Crystal  System  Functional  Remark  Result
InAlP2 (P-4m2) with Zn on 3.12% of the In sites (3.4×10²⁰ cm⁻³)  ordered alloy, periodic array of neutral dopants, at the undoped r2SCAN lattice, no spin-orbit coupling  r2SCAN meta-GGA  the same calculation in HSE06 missed its lab check  c-axis optical mass m*<sub>opt</sub> (undoped host, rigid bands, same hole concentration) 0.715 mₑ; hole optical effective mass perpendicular to c from the rigid bands of the pristine host at equal carrier density 0.541 mₑ
Se-doped InAlP<sub>2</sub> (P4̅m2), 6.25% Se_P, 1.4×10²¹ cm⁻³  ordered alloy, periodic array of neutral dopants, at the undoped r2SCAN lattice, no spin-orbit coupling  r2SCAN meta-GGA  the same calculation in HSE06 missed its lab check  cc component of the optical mass tensor for undoped host bands rigidly filled to the same electron density 0.370 mₑ; conductivity effective mass perpendicular to c (pristine host, rigid-band model, same electron density) 0.497 mₑ
rhombohedral InGaZnO<sub>4</sub> (R3m) with Te substituting for 11.1% of the In (1.4×10²¹ dopants per cm³)  crystal with Ga and Zn in separate layers, periodic array of neutral dopants, at the undoped r2SCAN lattice, site symmetry m, no spin-orbit coupling  TASK on r2SCAN geometries  the same calculation in HSE06 missed its lab check; another form is close in energy, and other methods may prefer it  cc component of the optical mass tensor for undoped host bands rigidly filled to the same electron density 0.557 mₑ; conductivity effective mass perpendicular to c (pristine host, rigid-band model, same electron density) 0.444 mₑ
2H-WSe<sub>2</sub>:Br (P63/mmc, [Br] = 5.0×10²⁰ cm⁻³, 1.56% of Se sites)  bulk layered crystal, periodic array of neutral dopants, at the undoped r2SCAN+rVV10 lattice, no spin-orbit coupling  r2SCAN on r2SCAN+rVV10 geometries  the same calculation in HSE06 missed its lab check  cc component of the optical mass tensor for undoped host bands rigidly filled to the same electron density 0.527 mₑ; conductivity effective mass perpendicular to c (pristine host, rigid-band model, same electron density) 0.583 mₑ
hexagonal WS<sub>2</sub> (2H, P63/mmc) with 6.25% I occupancy of the S site (2.3×10²¹ I atoms/cm³)  bulk layered crystal, periodic array of neutral dopants, at the undoped r2SCAN+rVV10 lattice, no spin-orbit coupling  r2SCAN on r2SCAN+rVV10 geometries  the same calculation in HSE06 missed its lab check  cc component of the optical mass tensor for undoped host bands rigidly filled to the same electron density 0.756 mₑ; conductivity effective mass perpendicular to c (pristine host, rigid-band model, same electron density) 0.600 mₑ
GaAlAs2 (P-4m2) with Zn on 6.25% of the Ga sites (6.8×10²⁰ cm⁻³)  ordered alloy, periodic array of neutral dopants, at the undoped r2SCAN lattice, no spin-orbit coupling  TASK on r2SCAN geometries  the same calculation in HSE06 missed its lab check  c-axis optical mass m*<sub>opt</sub> (undoped host, rigid bands, same hole concentration) 0.475 mₑ; hole optical effective mass perpendicular to c from the rigid bands of the pristine host at equal carrier density 0.480 mₑ
HfS<sub>2</sub>(P-3m1):Br_S 1.04%, 3.1×10²⁰ cm⁻³  bulk layered crystal, periodic array of neutral dopants, at the undoped r2SCAN+rVV10 lattice, no spin-orbit coupling  r2SCAN on r2SCAN+rVV10 geometries  the same calculation in HSE06 missed its lab check  cc component of the optical mass tensor for undoped host bands rigidly filled to the same electron density 2.72 mₑ; conductivity effective mass perpendicular to c (pristine host, rigid-band model, same electron density) 0.485 mₑ
CdSe:I (wurtzite, P6₃mc) with I replacing 2.78% of the Se atoms (4.9×10²⁰ cm⁻³)  periodic array of neutral dopants, at the undoped r2SCAN+rVV10 lattice, no spin-orbit coupling  LAK on r2SCAN geometries  the same calculation in HSE06 missed its lab check  cc component of the optical mass tensor for undoped host bands rigidly filled to the same electron density 0.317 mₑ; conductivity effective mass perpendicular to c (pristine host, rigid-band model, same electron density) 0.349 mₑ
tetragonal SnO<sub>2</sub> (P42/mnm) with 3.12% of the O atoms replaced by I (1.7×10²¹ cm⁻³)  periodic array of neutral dopants, at the undoped r2SCAN lattice, site symmetry m, no spin-orbit coupling  TASK on r2SCAN geometries  the same calculation in HSE06 missed its lab check; the host is distorted throughout the cell; another form is close in energy, and other methods may prefer it  cc component of the optical mass tensor for undoped host bands rigidly filled to the same electron density 0.406 mₑ; conductivity effective mass perpendicular to c (pristine host, rigid-band model, same electron density) 0.490 mₑ
CdSe:Cl (wurtzite, P6₃mc) with Cl replacing 2.78% of the Se atoms (4.9×10²⁰ cm⁻³)  periodic array of neutral dopants, at the undoped r2SCAN+rVV10 lattice, no spin-orbit coupling  r2SCAN meta-GGA  the same calculation in HSE06 missed its lab check  cc component of the optical mass tensor for undoped host bands rigidly filled to the same electron density 0.311 mₑ; conductivity effective mass perpendicular to c (pristine host, rigid-band model, same electron density) 0.345 mₑ
InGaZnO<sub>4</sub> (space group R3m) with 6.25% La substitution on the Zn sublattice (7.7×10²⁰ cm⁻³)  crystal with Ga and Zn in separate layers, periodic array of neutral dopants, at the undoped r2SCAN lattice, no spin-orbit coupling  r2SCAN meta-GGA  the same calculation in HSE06 missed its lab check  cc component of the optical mass tensor for undoped host bands rigidly filled to the same electron density 0.395 mₑ; conductivity effective mass perpendicular to c (pristine host, rigid-band model, same electron density) 0.389 mₑ
heavily zinc-doped InAlP<sub>2</sub> (P-4m2) with 12.5% aluminum-site substitution (1.4×10²¹ cm⁻³)  ordered alloy, periodic array of neutral dopants, at the undoped r2SCAN lattice, no spin-orbit coupling  TASK on r2SCAN geometries  the same calculation in HSE06 missed its lab check  c-axis optical mass m*<sub>opt</sub> (undoped host, rigid bands, same hole concentration) 0.706 mₑ; hole optical effective mass perpendicular to c from the rigid bands of the pristine host at equal carrier density 0.662 mₑ
InGaZnO4 (R3m) with La on 11.1% of the Zn sites (1.4×10²¹ cm⁻³)  crystal with Ga and Zn in separate layers, periodic array of neutral dopants, at the undoped r2SCAN lattice, no spin-orbit coupling  HSE06 on r2SCAN geometries  this method missed its lab check  cc component of the optical mass tensor for undoped host bands rigidly filled to the same electron density 0.534 mₑ; conductivity effective mass perpendicular to c (pristine host, rigid-band model, same electron density) 0.424 mₑ